Relaxed structures from a DFT study of interstitial Ga near the interface of amorphous HfO2 on amorphous In3GaZn2O8

They can include metastable forms and reference structures, such as a clean host or a free molecule. Learned potentials proposed many of the starting structures, and made any amorphous part.

A periodic cell (Ga11Hf40In30O160Zn20, charge +3), relaxed in HSE06:
261
Lattice="11 0 0 0 11 0 0 0 26.6804" pbc="T T T"
O 5.219 3.163 0.047
In 1.692 9.286 0.248
O 4.381 5.804 0.301
O 4.386 0.569 0.574
Ga 6.153 1.327 0.64
O 3.531 8.424 0.627
Ga 0.804 4.108 0.713
Zn 3.561 2.321 0.819
O 10.412 5.497 0.863
In 9.648 1.869 1
O 0.293 7.85 1.109
O 6.639 10.389 1.147
O 7.052 5.352 1.385
Zn 6.812 7.376 1.625
In 9.821 9.357 1.824
O 0.484 2.664 1.911
Zn 5.719 4.026 1.943
O 1.897 5.118 1.871
O 0.771 10.29 1.861
In 3.659 6.599 2.028
In 4.737 9.701 1.98
O 8.641 7.634 2.247
O 9.198 0.272 2.421
O 6.354 2.148 2.377
In 8.838 5.304 2.394
Ga 0.682 6.467 2.354
In 1.598 1.031 2.616
O 3.294 2.275 2.705
O 9.084 3.226 2.767
O 5.265 7.753 2.78
Zn 7.283 0.228 2.852
O 2.09 7.375 3.146
O 3.046 10.474 3.09
O 4.648 5.054 3.25
Zn 2.989 4.053 3.425
O 10.506 5.876 3.626
O 5.651 10.656 3.739
Zn 4.232 0.957 3.927
Zn 7.612 2.586 3.902
In 1.583 9.178 3.854
O 10.389 9.155 3.955
In 10.886 3.596 4.076
O 7.862 5.636 4.27
O 0.514 1.411 4.376
In 9.095 7.464 4.546
In 9.871 0.114 4.607
In 5.672 6.532 4.652
O 7.925 0.685 4.834
O 1.76 4.099 4.832
O 7.126 8.073 4.921
In 6.489 9.856 5.512
O 3.356 1.292 5.562
O 6.977 3.098 5.64
O 9.694 3.707 5.701
O 3.745 6.89 5.676
Ga 7.995 4.681 5.897
O 1.808 9.204 5.871
In 1.448 1.175 6.362
In 2.524 5.289 6.363
O 6.212 5.482 6.353
O 10.62 0.03 6.547
O 9.785 7.911 6.466
O 4.654 9.688 6.493
Ga 3.315 8.407 6.643
In 7.554 1.471 6.925
Zn 5.425 3.584 6.918
Ga 4.153 0.404 7
Zn 0.207 9.12 7
O 7.472 10.411 7.221
O 5.504 1.56 7.386
O 8.693 5.313 7.507
O 0.909 5.548 7.541
O 3.753 4.227 7.558
In 10.488 3.99 7.716
Ga 9.077 7.062 7.906
O 2.63 0.298 7.977
O 0.775 2.29 7.973
O 9.019 2.3 8.058
Zn 6.351 6.033 8.184
O 2.819 8.054 8.366
In 10.21 0.558 8.595
O 7.471 7.592 8.703
O 6.289 4.053 8.8
O 0.405 9.745 8.861
Zn 1.399 6.721 9.057
In 6.983 9.679 9.108
O 10.323 7.035 9.271
Zn 5.398 1.328 9.44
Zn 2.07 1.944 9.413
In 4.284 4.448 9.602
In 2.527 9.775 9.569
O 4.973 10.4 9.572
O 7.261 1.257 9.726
In 7.974 3.36 9.766
O 9.991 4.23 9.805
O 5.262 6.387 9.838
O 8.986 10.045 9.754
O 3.95 2.437 9.899
O 2.637 5.664 10.268
Ga 10.438 8.792 10.274
O 10.391 1.199 10.527
O 1.244 8.03 10.72
O 2.282 0.44 10.777
Ga 9.763 5.908 10.775
In 6.984 7.059 10.989
In 3.781 7.19 11.103
O 1.631 2.966 11.204
O 7.976 5.266 11.152
O 6.585 9.061 11.15
In 8.483 0.594 11.258
O 9.125 7.66 11.34
Ga 5.113 10.122 11.539
In 10.591 3.034 11.577
O 3.513 9.137 11.554
Zn 0.715 0.378 11.85
O 8.496 2.704 11.776
In 3.554 1.91 11.935
O 4.045 4.069 12.083
In 2.027 4.792 12.107
O 10.772 9.691 12.106
O 5.415 0.871 12.218
O 10.859 5.24 12.159
O 5.391 6.76 12.545
In 1.32 8.338 12.788
Zn 8.059 4.228 12.893
O 8.024 10.677 13.003
In 9.112 8.796 13.098
O 10.844 1.536 13.16
Ga 4.987 5.094 13.24
O 2.596 6.61 13.182
O 2.654 1.018 13.599
O 5.191 9.843 13.657
O 6.405 4.101 13.779
O 10.701 7.506 13.869
O 1.256 3.959 13.952
Zn 5.87 8.047 13.992
O 7.726 7.745 14.109
Hf 6.382 0.38 14.179
Hf 10.987 5.597 14.348
Zn 3.39 10.364 14.344
O 9.202 4.627 14.404
Zn 9.828 0.757 14.68
Hf 1.223 2.06 14.667
O 2.229 8.78 14.686
O 4.354 5.293 14.99
O 5.258 1.923 15.074
Hf 3.185 6.982 15.297
O 0.552 0.004 15.393
O 8.13 0.398 15.36
Zn 8.311 6.704 15.548
O 10.467 2.459 15.654
Hf 5.865 3.889 15.733
O 4.916 7.988 15.703
O 1.522 5.939 15.794
O 2.521 2.365 16.215
O 5.896 10.735 16.164
O 7.531 2.785 16.347
O 10.037 5.943 16.25
O 3.191 10.674 16.336
Hf 9.273 3.871 16.402
O 7.025 5.405 16.388
Hf 1.388 9.741 16.619
Hf 4.395 1.201 16.787
O 7.695 7.913 17.073
Hf 5.899 8.939 17.233
Hf 7.883 0.902 17.263
O 4.705 3.424 17.343
O 2.562 7.798 17.284
O 10.872 8.264 17.32
O 0.211 4.116 17.573
Hf 0.661 6.373 17.59
O 9.605 10.656 17.634
Hf 2.081 3.286 17.893
O 6.013 1.278 18.246
O 9.305 2.04 18.24
O 8.699 4.622 18.222
Hf 7.13 5.991 18.343
Hf 9.135 8.79 18.302
O 5.357 7.3 18.378
O 7.337 10.057 18.475
O 1.427 10.598 18.487
O 3.437 1.849 18.652
O 2.257 5.184 18.68
O 4.672 9.781 18.721
O 0.948 2.091 19.063
Hf 3.565 8.054 19.128
Hf 10.575 0.51 19.223
Hf 5.27 2.961 19.355
Hf 10.143 3.642 19.378
O 6.138 4.729 19.431
O 10.753 5.863 19.499
O 8.411 7.16 19.465
O 1.534 7.709 19.747
O 10.19 9.378 19.937
Hf 2.671 0.539 20.03
Hf 6.282 10.965 20.085
O 6.859 2.216 20.435
Hf 1.604 5.756 20.57
O 3.74 6.631 20.573
O 4.624 1.036 20.71
O 9.947 1.926 20.667
O 8.839 4.461 20.748
O 3.022 9.575 20.741
O 0.803 0.107 20.971
O 0.607 3.973 20.976
O 8.019 10.877 21.038
O 4.341 3.66 21.07
Hf 9.392 6.346 21.089
Hf 0.813 9.028 21.184
O 2.404 1.87 21.626
O 5.906 9.548 21.574
Hf 7.547 3.39 21.828
O 0.205 6.972 21.892
Hf 0.444 2.11 21.973
O 8.069 7.611 22.017
Hf 4.5 5.478 22.06
O 6.512 5.11 22.317
O 2.393 5.622 22.459
Hf 8.057 9.566 22.456
Hf 4.18 2.168 22.576
Hf 4.164 9.149 22.552
O 2.095 8.571 22.848
O 10.125 9.397 22.765
O 8.969 5.467 23.047
O 4.166 0.097 23.108
O 6.266 2.26 23.177
O 8.955 2.603 23.165
O 4.978 7.264 23.15
O 0.516 0.69 23.638
O 4.186 4.075 23.568
Hf 7.259 6.577 23.629
O 0.52 3.23 23.724
Hf 1.481 6.864 23.708
O 7.12 8.634 24.165
O 8.486 10.849 24.247
Hf 9.83 4.209 24.372
O 3.239 1.952 24.541
Hf 7.622 1.771 24.56
Hf 10.482 10.256 24.576
O 4.076 9.167 24.715
O 0.047 5.895 24.832
O 5.803 5.731 24.981
O 2.942 6.269 24.99
Hf 4.004 0.15 25.142
Hf 1.118 1.875 25.199
O 8.061 3.662 25.229
O 0.517 8.489 25.202
O 6.098 0.364 25.285
O 8.434 6.438 25.424
Hf 3.981 4.4 25.5
Hf 4.625 7.39 25.55
O 2.108 0.04 25.89
Hf 7.292 9.717 25.884
O 10.623 0.686 26.088
O 10.674 3.238 26.129
Zn 7.146 5.019 26.209
Hf 10.147 7.101 26.172
O 9.219 9.141 26.341
O 2.305 3.411 26.399
O 7.888 1.464 26.63
O 6.227 8.144 26.593

A periodic cell (Ga11Hf40In30O160Zn20, charge +3), relaxed in HSE06:
261
Lattice="11 0 0 0 11 0 0 0 26.6804" pbc="T T T"
O 4.372 5.713 0.243
In 1.714 9.293 0.288
O 4.958 0.046 0.508
O 3.489 8.278 0.619
Ga 0.771 4.082 0.769
O 10.514 5.42 0.941
In 9.65 1.812 1.031
Zn 5.005 1.907 1.126
O 0.418 7.826 1.15
O 7.41 9.697 1.401
O 7.015 5.31 1.521
Zn 6.92 7.462 1.47
O 8.865 7.372 1.581
In 9.624 9.386 1.795
O 0.525 2.619 1.909
O 1.961 5.064 1.92
O 0.703 10.257 1.913
In 3.694 6.514 2.024
In 4.773 9.551 1.965
Zn 7.199 0.386 2.357
In 1.757 1.006 2.372
In 8.901 5.306 2.38
Ga 0.762 6.456 2.404
O 9.213 0.378 2.502
O 3.515 2.164 2.479
O 6.412 2.265 2.521
Zn 5.98 4.115 2.612
O 5.354 7.661 2.712
O 9.14 3.23 2.794
O 3.083 10.406 2.994
O 2.17 7.348 3.217
Zn 3.022 3.869 3.295
O 4.597 5.08 3.445
O 5.754 10.688 3.546
O 10.532 5.947 3.67
In 1.517 9.188 3.733
Zn 4.255 0.866 3.881
O 10.258 9.089 3.887
Zn 7.769 2.441 4.002
In 10.95 3.483 4.052
O 0.64 1.318 4.28
O 7.911 5.655 4.261
In 9.914 0.106 4.553
In 5.711 6.634 4.678
In 9.209 7.393 4.695
O 1.828 4.019 4.764
O 7.243 8.126 4.813
O 7.982 0.685 4.949
In 6.602 9.943 5.357
O 3.429 1.324 5.502
O 7.021 3.115 5.678
O 9.749 3.678 5.676
O 3.795 6.929 5.685
O 1.805 9.261 5.766
Ga 8.041 4.678 5.881
In 2.568 5.288 6.248
In 1.502 1.157 6.28
O 6.283 5.544 6.342
O 4.704 9.723 6.328
O 10.649 0.049 6.518
O 9.846 7.95 6.562
Ga 3.323 8.478 6.553
Ga 4.216 0.415 6.925
Zn 5.465 3.608 6.884
In 7.578 1.45 6.975
Zn 0.285 9.168 7.001
O 7.415 10.383 7.215
O 5.521 1.587 7.399
O 3.795 4.271 7.503
O 8.777 5.328 7.466
O 0.975 5.534 7.488
In 10.537 3.99 7.691
O 2.691 0.295 7.912
O 0.816 2.27 7.931
Ga 9.106 7.061 7.955
O 9.046 2.32 8.077
Zn 6.333 6.069 8.171
O 2.8 8.115 8.282
In 10.264 0.586 8.569
O 7.494 7.574 8.741
O 6.301 4.098 8.795
O 0.441 9.78 8.871
Zn 1.432 6.731 8.995
In 6.993 9.678 9.098
O 10.369 7.037 9.296
Zn 5.379 1.335 9.422
Zn 2.096 1.953 9.375
In 4.276 4.476 9.548
In 2.577 9.806 9.534
O 4.967 10.401 9.578
O 7.249 1.268 9.713
In 7.979 3.378 9.747
O 9.002 10.055 9.739
O 9.999 4.256 9.797
O 5.241 6.423 9.831
O 3.951 2.471 9.901
O 2.632 5.667 10.261
Ga 10.463 8.813 10.265
O 10.391 1.211 10.515
O 1.28 8.037 10.717
O 2.287 0.463 10.754
Ga 9.765 5.924 10.785
In 6.971 7.071 10.981
In 3.753 7.207 11.097
In 8.482 0.6 11.236
O 1.617 2.974 11.207
O 7.973 5.284 11.163
O 6.603 9.086 11.162
O 9.122 7.676 11.337
Ga 5.114 10.134 11.534
In 10.575 3.048 11.552
O 3.517 9.154 11.558
Zn 0.712 0.394 11.829
O 8.481 2.72 11.761
In 3.529 1.926 11.936
O 4.01 4.072 12.125
In 2.006 4.799 12.11
O 10.768 9.702 12.094
O 5.391 0.884 12.23
O 10.848 5.258 12.175
O 5.366 6.771 12.551
In 1.287 8.337 12.781
Zn 8.023 4.228 12.887
O 8.036 10.73 13.024
O 10.792 1.542 13.145
In 9.083 8.819 13.08
O 2.551 6.612 13.216
Ga 4.963 5.108 13.252
O 2.598 1.029 13.6
O 5.153 9.854 13.662
O 6.38 4.118 13.811
O 10.664 7.526 13.879
O 1.207 3.97 13.97
Zn 5.824 8.06 14.004
O 7.69 7.821 14.144
Hf 6.336 0.397 14.18
Zn 3.344 10.368 14.327
O 9.157 4.66 14.407
Hf 10.945 5.614 14.356
Zn 9.732 0.776 14.65
Hf 1.135 2.067 14.652
O 2.171 8.787 14.695
O 4.317 5.313 15.003
O 5.212 1.942 15.082
Hf 3.127 6.981 15.307
O 0.457 0.004 15.379
O 8.047 0.466 15.388
Zn 8.264 6.757 15.562
O 10.371 2.476 15.661
O 4.851 8 15.718
Hf 5.804 3.905 15.754
O 1.462 5.947 15.836
O 2.419 2.347 16.219
O 5.832 10.726 16.16
O 9.97 5.98 16.269
O 3.114 10.662 16.332
O 7.461 2.82 16.42
Hf 9.199 3.922 16.402
O 6.997 5.423 16.386
Hf 1.312 9.737 16.577
Hf 4.288 1.224 16.765
O 7.6 7.951 17.114
Hf 5.807 8.965 17.246
Hf 7.768 0.927 17.294
O 4.563 3.453 17.321
O 2.477 7.814 17.299
O 10.79 8.272 17.381
O 0.12 4.131 17.564
Hf 0.59 6.385 17.63
O 9.51 10.642 17.615
Hf 1.997 3.301 17.882
O 5.834 1.277 18.173
O 8.628 4.62 18.262
Hf 7.059 6.014 18.345
Hf 9.049 8.788 18.347
O 9.199 1.996 18.361
O 5.258 7.345 18.394
O 1.342 10.623 18.459
O 7.268 10.099 18.593
O 3.314 1.879 18.675
O 2.152 5.175 18.724
O 4.583 9.823 18.75
O 0.819 2.139 19.077
Hf 3.46 8.091 19.134
Hf 10.531 0.479 19.169
Hf 5.143 3.018 19.34
Hf 10.104 3.64 19.387
O 5.972 4.79 19.362
O 10.646 5.783 19.548
O 8.353 7.121 19.501
O 1.405 7.691 19.758
Hf 2.566 0.532 20.036
O 10.013 9.501 19.988
Hf 6.114 10.96 20.11
O 6.714 2.113 20.2
Hf 1.5 5.742 20.631
O 3.659 6.668 20.559
O 4.494 1.019 20.734
O 2.924 9.578 20.735
O 9.867 1.834 20.778
O 8.711 4.184 20.852
O 0.744 0.106 20.969
O 4.28 3.689 21.118
O 0.501 3.945 21.051
Hf 9.268 6.162 21.144
Hf 0.694 9.017 21.231
O 7.767 0.237 21.433
Hf 8.061 2.368 21.575
O 5.843 9.511 21.563
O 2.328 1.893 21.66
O 0.111 6.898 21.903
Hf 4.437 5.586 22.015
Hf 0.41 2.112 22.135
O 8.136 7.611 22.05
O 6.461 5.336 22.456
O 2.375 5.589 22.486
Hf 8.046 9.56 22.53
Hf 4.09 2.122 22.573
Hf 4.04 9.183 22.589
O 10.128 9.395 22.745
O 1.985 8.556 22.823
O 4.112 0.122 23.138
O 6.375 2.352 23.061
O 9.022 5.446 23.093
O 4.71 7.329 23.231
O 9.113 2.431 23.383
O 4.362 4.062 23.645
O 0.618 0.649 23.708
O 0.523 3.262 23.824
Ga 6.253 4.094 23.811
Hf 7.474 6.672 23.807
Hf 1.395 6.842 23.775
O 7.266 8.665 24.2
O 8.582 10.822 24.239
Hf 9.793 4.226 24.5
O 3.229 1.983 24.551
Hf 10.5 10.177 24.63
Hf 7.639 1.588 24.734
O 3.916 9.219 24.764
O 6.159 0.235 24.924
O 0.038 5.861 24.93
O 5.923 5.768 24.953
O 2.855 6.219 25.003
O 7.679 3.694 25.058
Hf 4.096 0.174 25.244
O 0.594 8.458 25.223
Hf 1.123 1.822 25.306
O 8.527 6.253 25.492
Hf 4.528 7.372 25.501
Hf 3.691 4.287 25.605
Hf 7.295 9.827 26.037
O 10.747 0.548 26.151
O 10.422 3.14 26.188
O 9.295 9.124 26.183
O 2.298 0.217 26.255
O 2.05 3.459 26.303
O 5.205 3.196 26.356
Hf 10.111 7.113 26.358
Zn 6.634 4.708 26.485
O 6.112 8.21 26.474
O 7.967 1.098 26.626

A periodic cell (Ga11Hf40In30O160Zn20, charge +2, net moment 1 μB), relaxed in HSE06:
261
Lattice="11 0 0 0 11 0 0 0 26.6804" pbc="T T T"
O 5.201 3.146 0.043
In 1.708 9.285 0.239
O 4.373 5.784 0.29
O 4.35 0.553 0.549
Ga 6.129 1.304 0.635
O 3.538 8.396 0.61
Ga 0.788 4.105 0.717
Zn 3.53 2.306 0.817
O 10.399 5.497 0.854
In 9.647 1.841 1.004
O 0.32 7.834 1.102
O 6.609 10.377 1.131
O 7.04 5.341 1.384
Zn 6.822 7.372 1.624
O 0.715 10.382 1.687
In 9.861 9.355 1.83
O 0.468 2.659 1.9
Zn 5.716 4.002 1.946
O 1.891 5.11 1.875
In 3.663 6.569 2.028
In 4.718 9.671 1.986
O 8.653 7.638 2.243
O 9.18 0.255 2.429
O 6.314 2.113 2.379
In 8.837 5.293 2.386
Ga 0.695 6.476 2.367
In 1.555 0.996 2.641
O 3.263 2.249 2.699
Zn 7.276 0.175 2.849
O 9.063 3.217 2.769
O 5.271 7.726 2.78
O 3.004 10.421 3.094
O 2.115 7.352 3.176
O 4.639 5.027 3.257
Zn 2.973 4.025 3.432
O 10.511 5.867 3.625
O 5.64 10.622 3.745
Zn 4.24 0.953 3.879
Zn 7.601 2.542 3.884
In 1.66 9.114 4.027
O 10.473 9.14 3.955
In 10.872 3.604 4.076
O 7.866 5.636 4.263
O 0.481 1.457 4.394
In 9.107 7.47 4.537
In 9.89 0.085 4.626
In 5.688 6.508 4.65
O 7.929 0.651 4.85
O 1.765 4.066 4.866
O 7.131 8.051 4.951
O 3.359 1.273 5.522
In 6.513 9.847 5.527
O 6.996 3.078 5.627
O 9.709 3.748 5.731
O 3.798 6.855 5.768
Ga 8.002 4.672 5.882
O 1.867 9.039 6.044
In 1.452 1.29 6.35
O 6.215 5.434 6.345
In 2.537 5.258 6.381
O 9.783 7.946 6.468
O 4.683 9.678 6.545
O 10.676 0.036 6.575
Ga 3.418 8.341 6.787
In 7.57 1.465 6.917
Zn 5.431 3.564 6.899
Ga 4.154 0.41 6.96
Zn 0.211 9.126 7.045
O 7.491 10.409 7.246
O 5.513 1.544 7.386
O 8.659 5.35 7.512
O 3.751 4.167 7.571
O 0.923 5.578 7.556
In 10.472 4.029 7.734
Ga 9.058 7.109 7.9
O 2.637 0.372 7.955
O 0.779 2.349 7.989
O 9.017 2.295 8.079
Zn 6.461 5.981 8.165
In 10.233 0.563 8.608
O 2.999 8.052 8.576
O 7.467 7.626 8.711
O 6.317 3.993 8.796
O 0.466 9.742 8.912
Zn 1.342 6.686 9.105
In 6.997 9.717 9.134
O 10.294 7.045 9.268
Zn 5.399 1.32 9.43
Zn 2.064 2.033 9.434
In 2.568 9.918 9.539
In 4.331 4.42 9.602
O 4.913 10.404 9.605
O 7.258 1.187 9.754
In 7.989 3.325 9.785
O 9.986 4.243 9.817
O 5.342 6.33 9.775
O 9.027 10.043 9.769
O 3.966 2.43 9.925
O 2.685 5.654 10.24
Ga 10.459 8.783 10.303
O 10.407 1.227 10.534
In 3.799 7.345 10.673
O 2.276 0.505 10.801
Ga 9.753 5.922 10.788
O 1.195 7.905 10.761
In 6.978 7.066 11.024
O 6.534 9.06 11.131
O 1.633 3.016 11.202
O 7.97 5.272 11.163
In 8.521 0.588 11.281
O 9.113 7.67 11.353
In 10.604 3.062 11.614
O 3.454 9.131 11.564
Ga 5.076 10.127 11.575
O 8.501 2.704 11.791
Zn 0.713 0.382 11.867
In 3.559 1.938 11.964
O 4.045 4.071 12.097
In 2.049 4.844 12.091
O 10.799 9.686 12.107
O 5.41 0.879 12.237
O 10.863 5.256 12.159
O 5.266 6.81 12.467
In 1.351 8.329 12.793
Zn 8.097 4.255 12.907
O 8.019 10.649 13.002
In 9.121 8.788 13.12
O 10.829 1.533 13.169
Ga 4.989 5.146 13.202
O 2.309 6.507 13.405
O 2.653 1.018 13.609
O 5.174 9.844 13.644
O 6.418 4.167 13.751
O 1.248 3.93 13.936
O 10.684 7.558 13.92
O 7.683 7.698 14.045
Zn 5.821 8.027 13.957
Hf 6.379 0.379 14.174
O 9.27 4.653 14.392
Hf 0.082 5.647 14.354
Zn 3.388 10.366 14.366
Zn 9.832 0.752 14.704
Hf 1.221 2.065 14.67
O 2.242 8.782 14.71
O 4.371 5.316 14.968
O 5.274 1.943 15.052
Hf 3.16 6.959 15.335
O 8.124 0.398 15.356
O 0.549 10.995 15.389
Zn 8.329 6.714 15.508
O 10.468 2.445 15.677
Hf 5.881 3.91 15.701
O 4.905 7.994 15.691
O 1.555 5.859 15.9
O 5.875 10.743 16.144
O 2.526 2.388 16.211
O 10.061 5.971 16.247
O 7.553 2.804 16.318
O 3.186 10.702 16.348
Hf 9.295 3.9 16.378
O 7.043 5.42 16.364
Hf 1.39 9.743 16.618
Hf 4.396 1.236 16.771
O 7.695 7.928 17.043
Hf 5.89 8.943 17.211
Hf 7.884 0.924 17.257
O 4.732 3.434 17.317
O 2.555 7.81 17.297
O 10.869 8.282 17.322
O 0.189 4.117 17.588
Hf 0.646 6.392 17.628
O 9.602 10.67 17.621
Hf 2.059 3.301 17.89
O 6.013 1.291 18.231
O 8.695 4.629 18.204
O 9.288 2.038 18.258
Hf 7.134 6.001 18.32
Hf 9.122 8.806 18.288
O 5.354 7.309 18.363
O 7.331 10.068 18.455
O 1.424 10.605 18.483
O 3.436 1.877 18.643
O 2.253 5.176 18.706
O 4.678 9.785 18.719
O 0.943 2.091 19.062
Hf 3.566 8.063 19.133
Hf 10.567 0.512 19.222
Hf 5.273 2.978 19.342
Hf 10.122 3.642 19.379
O 6.128 4.75 19.404
O 8.41 7.17 19.448
O 10.74 5.863 19.505
O 1.522 7.704 19.737
O 10.184 9.39 19.924
Hf 2.667 0.551 20.015
Hf 6.269 10.961 20.071
O 6.854 2.232 20.428
Hf 1.594 5.755 20.583
O 3.739 6.647 20.579
O 4.62 1.038 20.695
O 9.939 1.924 20.669
O 8.815 4.468 20.734
O 3.014 9.579 20.725
O 0.804 0.11 20.961
O 0.59 3.979 20.973
O 8.005 10.877 21.026
O 4.346 3.666 21.06
Hf 9.38 6.348 21.088
Hf 0.807 9.033 21.177
O 2.404 1.88 21.611
O 5.895 9.543 21.556
Hf 7.545 3.387 21.837
O 0.196 6.974 21.889
Hf 0.441 2.11 21.966
O 8.062 7.613 22.008
Hf 4.498 5.481 22.061
O 6.508 5.108 22.312
Hf 8.059 9.569 22.449
O 2.388 5.624 22.46
Hf 4.161 9.144 22.544
Hf 4.181 2.17 22.567
O 10.127 9.403 22.743
O 2.092 8.572 22.833
O 8.963 5.464 23.035
O 4.158 0.095 23.09
O 4.982 7.262 23.14
O 6.264 2.252 23.174
O 8.953 2.601 23.164
O 0.511 0.698 23.603
O 4.186 4.075 23.559
Hf 7.256 6.576 23.629
O 0.514 3.238 23.709
Hf 1.475 6.87 23.715
O 7.122 8.632 24.151
O 8.488 10.84 24.231
Hf 9.822 4.21 24.375
O 3.245 1.962 24.529
Hf 7.622 1.758 24.565
Hf 10.497 10.257 24.565
O 4.085 9.16 24.701
O 0.041 5.894 24.823
O 5.802 5.726 24.973
O 2.939 6.268 24.979
Hf 3.989 0.147 25.124
Hf 1.103 1.884 25.179
O 8.047 3.657 25.219
O 0.517 8.474 25.181
O 6.095 0.351 25.271
O 8.437 6.424 25.413
Hf 3.973 4.381 25.497
Hf 4.622 7.381 25.551
O 2.071 0.007 25.788
Hf 7.295 9.707 25.878
O 10.578 0.723 26.019
O 10.67 3.25 26.113
Zn 7.14 5.014 26.209
Hf 10.147 7.104 26.172
O 9.224 9.132 26.318
O 2.291 3.41 26.387
O 7.871 1.457 26.631
O 6.241 8.122 26.578
